DFT results

compound	space group	system	theory	remark	result
Cu2CdSiTeSe3	Cm	at 300 K	r²SCAN	-	cubic anharmonicity of the forces at classical thermal amplitudes as a percentage of the harmonic term 21; percentage contribution of four-phonon processes to the scattering of heat-carrying phonons 15; percentage contribution of tunneling to thermal conductivity 3
H3PO4	P21/c	-	r2SCAN+rVV10	-	mean vibrational wavenumber of the H sublattice 1581 cm⁻¹; mean vibrational wavenumber of the P sublattice 629 cm⁻¹; mean vibrational wavenumber of the O sublattice 505 cm⁻¹
tetragonal gold(I) iodide (AuI)	P42/ncm, #138	n-type carriers	r2SCAN with spin–orbit coupling	-	largest ratio of power factor to scattering time at room temperature 21 ×10¹⁰ W/(m K² s); largest ratio of power factor to scattering time at 600 K 52 ×10¹⁰ W/(m K² s); largest ratio of power factor to scattering time at 900 K 76 ×10¹⁰ W/(m K² s)
hexagonal Mn3CrO8	P63mc, #186	-	r2SCAN+U and HSE06	signs depend on the cell's orientation	piezoelectric matrix element e15 (stress-charge form) -0.60 C m⁻²; piezoelectric matrix element e31 (stress-charge form) 0.15 C m⁻²; piezoelectric matrix element e33 (stress-charge form) 0.20 C m⁻²
tetragonal MgHfWO6	P42nm, #102	hole-type charge carriers	r2SCAN with spin–orbit coupling	-	S (300 K, doping 1e+18 cm⁻³) 588 uV/K; S (300 K, doping 1e+19 cm⁻³) 390 uV/K; S (300 K, doping 1e+20 cm⁻³) 201 uV/K; S (300 K, doping 1e+21 cm⁻³) 57 uV/K
calcite-type gallium borate	R-3c, #167	-	r²SCAN	-	slope of the VB edge energy vs. temperature at room temperature in a fixed cell 0.45 meV/K; fixed-lattice zero-point renormalisation of the valence band edge 391 meV; electron–phonon renormalisation of the valence band maximum at room temperature with fixed lattice parameters 461 meV
Ba2Bi2O2S3	C2/m	holes	r2SCAN with spin–orbit coupling	-	S (900 K, doping 1e+18 cm⁻³) 685 uV/K; S (900 K, doping 1e+19 cm⁻³) 488 uV/K; S (900 K, doping 1e+20 cm⁻³) 294 uV/K; S (900 K, doping 1e+21 cm⁻³) 118 uV/K
monoclinic AgP3Se6	C2, #5	hole-type charge carriers	HSE06 with spin–orbit coupling	-	largest ratio of power factor to scattering time at room temperature 3.7 ×10¹⁰ W/(m K² s); largest ratio of power factor to scattering time at 600 K 12 ×10¹⁰ W/(m K² s); largest ratio of power factor to scattering time at 900 K 21 ×10¹⁰ W/(m K² s)